Simulation summary

DFT (PBEsol) gives the (010) surface of WRhPt3Ni (Cmcm) (14.0 Å film) an electronic density of states near the Fermi level (within about 0.2 eV) of 1.074 states/eV per atom.
mBEEF gives IrPdSi2 (P2_1/m, #11) an electronic density of states near the Fermi level (within about 0.2 eV) of 0.186 states/eV per atom.
DFT (r2SCAN) predicts that a thin film exposing the (001) face of VPt3 (about 9 Å thick ({0001} on the underlying hexagonal axes)) (remark: doubtful) has an electronic density of states near the Fermi level (within about 0.2 eV) of 0.889 states/eV per atom, a spin polarization around the Fermi energy of 20.30 % and a maximum local spin moment of 1.599 Bohr magnetons.
hybrid DFT (HSE06) predicts that the (110) Ta8Cr surface (I4/mmm, #139) (20.6 Å film) has an electronic density of states near the Fermi level (within about 0.2 eV) of 0.990 states/eV per atom.
DFT (LDA) gives the (001) Pb2RuBiO6 surface (P2_1/c, #14) (16.6 Å film) (remark: not the ground state) an electronic density of states near the Fermi level (within about 0.2 eV) of 0.469 states/eV per atom, a spin polarization around the Fermi energy of 15.34 % and a maximum local spin moment of 1.313 Bohr magnetons.
r2SCAN+SOC gives Pd4AuSn (C2/m, #12) an electronic density of states near the Fermi level (within about 0.2 eV) of 0.388 states/eV per atom.
DFT (PBEsol) gives the (11-20) surface of BaPdP (P63/mmc) (8.3 Å film) an electronic density of states near the Fermi level (within about 0.2 eV) of 0.782 states/eV per atom.
DFT (PBEsol) gives the (001) La2HfZrPt2 surface (Ibam, #72) (4.7 Å film) an electronic density of states near the Fermi level (within about 0.2 eV) of 1.296 states/eV per atom.
DFT (PBEsol) gives the (001) surface of Pt2Ni (I4/mmm) (5.5 Å film) an electronic density of states near the Fermi level (within about 0.2 eV) of 1.433 states/eV per atom, a spin polarization around the Fermi energy of -33.06 %, a maximum local spin moment of 0.850 Bohr magnetons and a mL (most magnetic element) of 0.045 Bohr magnetons.
DFT (r2SCAN) predicts that the (10-10) Mg3Y2Au4 surface (P-3m1, #164) (8.2 Å film) (remark: doubtful: the cells may differ in a second way, such as a distortion that only some of them made, so their differences needn't come from the stated change) has an electronic density of states near the Fermi level (within about 0.2 eV) of 0.561 states/eV per atom.
r2SCAN+D4 predicts that the (010) Al2Cu surface (P2_1/m, #11) (7.0 Å film) (remark: doubtful) has an electronic density of states near the Fermi level (within about 0.2 eV) of 0.289 states/eV per atom.
rVV10 predicts that SbVS4 (C2/m) has an electronic density of states near the Fermi level (within about 0.2 eV) of 0.483 states/eV per atom, a spin polarization around the Fermi energy of 42.06 % and a maximum local spin moment of 0.368 Bohr magnetons.